AuLaPdY (space group #216)
functional: PET-OMat-S (machine-learned potential)
remark: without LO-TO splitting
highest optical phonon frequency at Γ: 126 cm⁻¹

Ni₄PtZr (space group #216), 2.5 GPa
functional: MACE-MPA-0 (machine-learned potential)
remark: without LO-TO splitting
highest optical phonon frequency at Γ: 329 cm⁻¹